Sn2Si3C4Ge (space group Imm2) was studied in r²SCAN, where its heat of formation equals 0.34 eV per atom.
TiRhGe (space group P6_3/mmc) was studied in GGA-PBEsol, where its heat of formation equals -0.79 eV per atom.
IrCoRhAl4 (space group Amm2) was studied in DFT-LDA, where its heat of formation equals -0.79 eV per atom.
CsRb3Ge2Cl6Br2 (space group Amm2) was studied in DFT-LDA (remark: doubtful: it includes the strain energy of another functional's geometry), where its heat of formation equals -1.77 eV per atom.
Within DFT-LDA, SrAg2Te2 (space group I4/mmm) is found to have a heat of formation of -0.68 eV per atom.
Cd3SSe2 (space group Cc) was studied in BLYP (remark: doubtful: it includes the strain energy of another functional's geometry), where its heat of formation equals -0.70 eV per atom.
Ir3RhAl4 (space group I4/mmm) was studied in PET-OMAD-S (machine-learned potential), where its heat of formation equals -0.97 eV per atom.
Within HSE, Y2Pd5Si2 (space group P4/mmm) (remark: doubtful: it includes the strain energy of another functional's geometry) is found to have a heat of formation of -1.12 eV per atom.
W2Cr2CN3 (space group P-6m2) was studied in BEEF-vdW (remark: doubtful: it includes the strain energy of another functional's geometry), where its heat of formation equals -0.14 eV per atom.
Rh4NiPdZn6 (space group I4/mmm) was studied in r²SCAN, where its heat of formation equals -0.43 eV per atom.
Within MACE-MPA-0 (machine-learned potential), Ni5AgIn9 (space group P31m) is found to have a heat of formation of -0.12 eV per atom.
Within PET-OMat-S (machine-learned potential), CoAu2AgIn (space group P3m1) is found to have a heat of formation of 0.12 eV per atom.
IrAsTe (space group Pmn2_1) was studied in GGA-PBEsol, where its heat of formation equals -0.41 eV per atom.
Within BEEF-vdW, FePtNi2 (space group I4/mmm) (remark: doubtful: it includes the strain energy of another functional's geometry) is found to have a heat of formation of -0.11 eV per atom.
Within r2SCAN+rVV10, InSbTe2 (space group P2_1/m) is found to have a heat of formation of -0.17 eV per atom.
Cs2LiAgBr4 (space group P4mm) was studied in r2SCAN+D3(BJ), where its heat of formation equals -1.72 eV per atom.